Simulation summary

Task: estimate the r2SCAN ΔSCF result for the (Mg_Si–Ti_Si) defect complex in beta-silicon nitride (charge -2, atom: Mg with 4 N at 1.94 to 1.95 Å, part of the defect) (remark: such values missed their lab check, which had only other elements; the frozen core may make Mg's shifts 10 to 20% too large).
Answer: Mg 2p BE shift referenced to the magnesium-on-silicon defect with charge -2 0.15 eV, initial-state contribution to the Mg 2p core-level shift relative to substitutional Mg on the Si site in charge state -2 0.19 eV and final-state relaxation contribution to the Mg 2p BE shift (reference: Mg on the Si sublattice at charge -2) -0.04 eV

Task: estimate the HSE06 ΔSCF on r2SCAN geometries result for the (Mg_Zr–Y_Zr) defect complex in m-zirconia (charge -1, atom: Mg with 7 O at 2.04 to 2.30 Å, part of the defect) (remark: such values missed their lab check, which had only other elements; the frozen core may make Mg's shifts 10 to 20% too large).
Answer: Mg 2p BE shift referenced to the magnesium-on-zirconium defect with charge -2 0.40 eV

Q: What does PBEsol ΔSCF on r2SCAN geometries give for the (Mg_Si–Naᵢ) defect complex in α-quartz silica (P3₂21) (charge -1, atom: Mg with 4 O at 1.84 to 1.94 Å and 1 Na at 2.63 Å, part of the defect) (remark: such values missed their lab check, which had only other elements; the frozen core may make Mg's shifts 10 to 20% too large)?
A: The Mg 2p BE shift referenced to the magnesium-on-silicon defect with charge -2 is 1.29 eV.

Q: What does HSE06 ΔSCF on r2SCAN geometries give for the (Mg_Sc–Va_O) defect complex in bixbyite scandium oxide (charge -1, on the Sc site with 6 O at 2.12 Å, atom: Mg with 5 O at 2.08 to 2.13 Å, part of the defect) (remark: such values missed their lab check, which had only other elements; the frozen core may make Mg's shifts 10 to 20% too large)?
A: The Mg 2p BE shift referenced to the magnesium-on-scandium defect with charge -1 is -0.36 eV.